Simulation summary

BEEF-vdW predicts that trigonal AgScS2 (P-3m1) has a compression modulus of 65 GPa. r2SCAN+D3(BJ)-ATM predicts that ZrAuCl6 (P-1) (-3% biaxial strain in the (010) plane) has a computed VBM–CBM gap of 0.00 eV. DFT (r2SCAN) predicts that orthorhombic AuAg3La2Si4 (C222) (under 1.5 GPa) has a lattice parameter a of 6.092 Å, a b-axis lattice constant of 10.51 Å, a c of 6.067 Å, a crystallographic density Dx of 7.790 g/cm^3, a nearest-neighbor distance averaged over all atoms of 2.620 Å and a min. Au–1NN distance of 2.584 Å. MACE-MPA-0 (machine-learned potential) gives tetragonal InNaGeO4 (I-4) an elastic stiffness constant C44 of 24.24 GPa, a Poisson's ratio from the Hill-averaged bulk and shear moduli of 0.319, a longitudinal wave velocity of the polycrystalline aggregate of 4.405 km/s, a transverse sound velocity vt of the polycrystalline aggregate of 2.270 km/s and a Debye temperature (elastic) of 294.4 K. DFT (LDA) gives cubic GaCoGe (F-43m) (remark: without LO-TO splitting) a highest optical phonon frequency at Γ of 234 cm⁻¹. r2SCAN+SOC predicts that L21 InCu2Lu has an average DOS within approximately ±0.2 eV of the Fermi level of 0.316 states/eV per atom and a ⟨vF⟩ of 7.426 10⁵ m/s. PBEsol+DMFT gives CsCoS2 (Immm) (-1.2% uniaxial strain along [001]) a maximum long-time d-shell magnetic moment in the paramagnetic phase of 0.685 μB, a max. instantaneous d moment of 1.669 μB and a mass enhancement m*/m of 1.653. DFT (PBEsol) predicts that SrAu2ZnGa (I-4m2) has a V/N of 21.1 A^3/atom. hybrid DFT (HSE06) gives tetragonal Zn2SnCdTe4 (I-4) (under uniaxial strain of +1.5% in the [001] direction) a lowest Γ-point phonon frequency excluding acoustic modes (imaginary reported as negative) of 31.30 cm⁻¹. DFT (r2SCAN) gives tetragonal Cu2NiPt (P4/mmm) a 300 K lattice-scattering resistivity in the basal plane of 5.704 μΩ·cm, a phonon contribution to the c-axis resistivity at 300 K of 6.674 μΩ·cm, an electron-phonon coupling constant λ of 0.218 and an electron mean free path (EMFP) at 300 K of 14.22 nm. DFT (PBEsol) predicts that tetragonal Al3Cu3NbTa (P4mm) (-3% equibiaxial strain in (001)) has a lowest Γ-point phonon frequency excluding acoustic modes (imaginary reported as negative) of 113.0 cm⁻¹. PET-OMat-S (machine-learned potential) predicts that monoclinic ZnBeTe2 (Cm) has a formation enthalpy of -0.41 eV atom⁻¹.